Computed values

r²SCAN gives Mg2NiPdAs2 (Ibam) an absorption of a small sphere in water (400 to 700 nm) of 12 μm²/μm³ and an absorption of a small sphere in water (700 to 1350 nm) of 15 μm²/μm³.

r²SCAN predicts that SrZn2AlGe (Imm2) has an absorption of a small sphere in water (400 to 700 nm) of 10 μm²/μm³ and an absorption of a small sphere in water (700 to 1350 nm) of 7.3 μm²/μm³.

r²SCAN gives ScAgAs2 (P4/nmm) an absorption of a small sphere in water (400 to 700 nm) of 15 μm²/μm³ and an absorption of a small sphere in water (700 to 1350 nm) of 5.4 μm²/μm³.

r²SCAN predicts that Y5Sc (P-62m) has an absorption of a small sphere in water (400 to 700 nm) of 18 μm²/μm³ and an absorption of a small sphere in water (700 to 1350 nm) of 6.0 μm²/μm³.

r²SCAN predicts that Pd2InS3 (P-3m1) has an absorption of a small sphere in water (400 to 700 nm) of 14 μm²/μm³ and an absorption of a small sphere in water (700 to 1350 nm) of 8.7 μm²/μm³.

r2SCAN+U predicts that Sr4NiSb3O12 (Im-3m) has an absorption of a small sphere in water (400 to 700 nm) of 4.6 μm²/μm³ and an absorption of a small sphere in water (700 to 1350 nm) of 9.1 μm²/μm³.

r2SCAN+U+rVV10 gives Rb2NaMnBr6 (Fm-3m) an absorption of a small sphere in water (400 to 700 nm) of 3.2 μm²/μm³ and an absorption of a small sphere in water (700 to 1350 nm) of 8.5 μm²/μm³.

r²SCAN gives NaCeAu2P2 (P-3m1) an absorption of a small sphere in water (400 to 700 nm) of 12 μm²/μm³ and an absorption of a small sphere in water (700 to 1350 nm) of 2.8 μm²/μm³.

r²SCAN predicts that Y4Ga2Ge5 (P2/m) has an absorption of a small sphere in water (400 to 700 nm) of 14 μm²/μm³ and an absorption of a small sphere in water (700 to 1350 nm) of 4.2 μm²/μm³.

r²SCAN gives Hf6CuP2 (P-62m) an absorption of a small sphere in water (400 to 700 nm) of 14 μm²/μm³ and an absorption of a small sphere in water (700 to 1350 nm) of 4.7 μm²/μm³.

r²SCAN gives Sc3Au2Al4 (C2/m) an absorption of a small sphere in water (400 to 700 nm) of 18 μm²/μm³ and an absorption of a small sphere in water (700 to 1350 nm) of 5.7 μm²/μm³.

r²SCAN gives ScTa2C2 (C2/c) an absorption of a small sphere in water (400 to 700 nm) of 17 μm²/μm³ and an absorption of a small sphere in water (700 to 1350 nm) of 6.2 μm²/μm³.

r²SCAN predicts that ScFe4P12 (Im-3) has an absorption of a small sphere in water (400 to 700 nm) of 6.3 μm²/μm³ and an absorption of a small sphere in water (700 to 1350 nm) of 2.2 μm²/μm³.

r²SCAN predicts that chalcopyrite TlCuS2 (I-42d) has an absorption of a small sphere in water (400 to 700 nm) of 19 μm²/μm³ and an absorption of a small sphere in water (700 to 1350 nm) of 7.0 μm²/μm³.

r²SCAN gives CaAuZnAl2 (Imm2) an absorption of a small sphere in water (400 to 700 nm) of 19 μm²/μm³ and an absorption of a small sphere in water (700 to 1350 nm) of 5.2 μm²/μm³.

r2SCAN+rVV10 gives K3AuI (P2_1/m) an absorption of a small sphere in water (400 to 700 nm) of 20 μm²/μm³ and an absorption of a small sphere in water (700 to 1350 nm) of 18 μm²/μm³.

r²SCAN gives ScPd4In (C2/m) an absorption of a small sphere in water (400 to 700 nm) of 17 μm²/μm³ and an absorption of a small sphere in water (700 to 1350 nm) of 5.1 μm²/μm³.

r²SCAN gives La4Pd12As (Im-3m) an absorption of a small sphere in water (400 to 700 nm) of 12 μm²/μm³ and an absorption of a small sphere in water (700 to 1350 nm) of 5.6 μm²/μm³.

r²SCAN gives TmIn3 (Pm-3m) an absorption of a small sphere in water (400 to 700 nm) of 12 μm²/μm³ and an absorption of a small sphere in water (700 to 1350 nm) of 3.4 μm²/μm³.

r²SCAN predicts that TiFe4Au (F-43m) has an absorption of a small sphere in water (400 to 700 nm) of 14 μm²/μm³ and an absorption of a small sphere in water (700 to 1350 nm) of 3.8 μm²/μm³.

r²SCAN predicts that Sc5PS4 (Immm) has an absorption of a small sphere in water (400 to 700 nm) of 34 μm²/μm³ and an absorption of a small sphere in water (700 to 1350 nm) of 11 μm²/μm³.

r²SCAN gives Ba3Ag4Al4 (I-43m) an absorption of a small sphere in water (400 to 700 nm) of 20 μm²/μm³ and an absorption of a small sphere in water (700 to 1350 nm) of 6.1 μm²/μm³.

r2SCAN+U predicts that CeAc2CrO6 (Fm-3m) has an absorption of a small sphere in water (400 to 700 nm) of 1.5 μm²/μm³ and an absorption of a small sphere in water (700 to 1350 nm) of 0.47 μm²/μm³.

r²SCAN predicts that Np (Pnma) has an absorption of a small sphere in water (400 to 700 nm) of 7.5 μm²/μm³ and an absorption of a small sphere in water (700 to 1350 nm) of 2.3 μm²/μm³.